First-principles data

Hf2TiVO8 (C2/m) was studied in DFT (r2SCAN), where its mean atomic volume equals 11.3 A^3/atom.